[DD-r2SCAN + one-dimensional multiphonon theory with HSE06 coupling] diamond cubic Si in Fd-3m, Y on Si's site, net spin 1 μB at charge 0 and 0 μB at charge -1 (remark: from an extrapolated curve; such values missed their lab check badly, and real capture can be far faster): direct multiphonon electron capture cross-section at 300 K, charge state 0 = 2.2e-21 cm²
[HSEsol] monoclinic InGaZnO4 (indium gallium zinc oxide) in P2/m, #10, Zn antisite on the In site, with its cations ordered, in its lowest form at each charge (remark: not checked against measurements): (+1/0) thermodynamic transition level above the valence band edge = 0.06 eV, d(ET − EV)/dp, +1/0 level = -13 meV/GPa, pressure coefficient of the energy separation from the (+1/0) level up to the CBM = 36 meV/GPa
[ωB97M-V//PBE0-D3(BJ)] gas-phase reaction SnMe3(NEtMe) → SnMe3 + NEtMe (remark: not checked against measurements): enthalpy of bond dissociation at 298 K = 263.8 kJ/mol, Gibbs energy change on reaction at 298 K and 1 bar = 207 kJ/mol, Gibbs energy change on reaction at 500 K and 1 bar = 168 kJ/mol, Gibbs energy change on reaction at 700 K and 1 bar = 130 kJ/mol
[scalar-relativistic r2SCAN] free pair of neutral niobium and lanthanum atoms, lowest electronic state found: E(HOMO) at a distance of 0.8 Å = -4.17 eV, E(HOMO) at a distance of 0.9 Å = -3.81 eV, E(HOMO) at a distance of 1 Å = -3.90 eV, E(HOMO) at a distance of 1.1 Å = -4.65 eV, E(HOMO) at a distance of 1.2 Å = -4.28 eV, E(HOMO) at a distance of 1.3 Å = -3.85 eV
[r2SCAN+rVV10 + transition-state theory with a kT/h prefactor] V_O defect in the interface region of a-HfO2 on a-InGa3Zn2O8, 2.5 Å into the amorphous InGa3Zn2O8 from interface 1, total charge 0, reaction: the O vacancy + H2 → 2 H on its cations (remark: one path at one site in one model; not checked against measurements): base-10 logarithm of the zero-point-corrected forward rate in s⁻¹ at 125 °C = -4.8, base-10 logarithm of the zero-point-corrected forward rate in s⁻¹ at 400 °C = 2.7, log10(k_reverse [s⁻¹]) at 125 °C, incl. ZPE = -4.0, log10(k_reverse [s⁻¹]) at 400 °C, incl. ZPE = 3.1
[RPBE on r2SCAN geometries] cubic TiN (titanium mononitride) in Fm-3m, #225, Si substituting for Ti at the cation-centred (111) coherent twin boundary (remark: not checked against measurements; the reference site may not be converged): segregation energy at the site closest to the fault plane (negative = bound) = 1.553 eV, segregation energy at the lowest-energy site near the fault (negative = bound) = -0.162 eV
[r2SCAN ΔSCF on HSE06 geometries] Al0.25Ga0.75N(0001)–Al2O3 interface structure, O atom (bonded to 3 Al at 1.77 to 1.81 Å; 5.4 Å into the amorphous Al2O3 from the interface at the Ga face (0001) of Al0.25Ga0.75N) in a stack (remark: atoms' shifts narrowly missed their lab check; one small model of the interface; the glass has partly ordered): ΔBE(O 1s) vs. the amorphous Al2O3 interior mean = 0.44 eV
[r2SCAN+rVV10//rev-vdW-DF2] bond cleavage in adsorbed SiCl4 yielding SiCl3* + Cl* on the Mo/Si termination of tetragonal MoSi2(110) (remark: the same calculation in rev-vdW-DF2 missed its lab check; the barrier may be too low, as DFT didn't follow the whole path): forward barrier Ea,fwd, referenced to the adsorbed reactant = 0.25 eV, apparent activation energy relative to the gas-phase reactant = -1.37 eV